{"compound": "Zr3TiP2Te4", "space_group": "Pm", "system": "on the lattice of Zr3TiP2Se4", "method": "rVV10", "remark": "without LO-TO splitting", "highest zone-center phonon [cm-1]": 394}
{"compound": "Os2AlInO8", "space_group": "P-1", "method": "r²SCAN", "remark": "doubtful", "volume [Å³/atom]": 11}